WNbSe3Te in Pm by vdW-DF-C09 -> formation energy -0.56 eV per atom
InAlSc8La2N12 in C2/m by PBEsol -> mean electron effective mass 0.36 electron masses
t-zirconia(100) surface, 5.4 Å film by PBE0@PBE -> computed smallest direct gap 5.149 eV [measured: ZrO2 (tetragonal, P42/nmc): smallest direct gap 5.87 eV (film, nanostructure, 5 nm layers in Al2O3 nanolaminate, Al2O3 absorption subtracted, optical transmission and reflection)]
GaPt(001) surface in P2_13, 9.9 Å film by PET-MAD-S 1.6 (machine-learned potential) -> surface energy 1.19 J/m²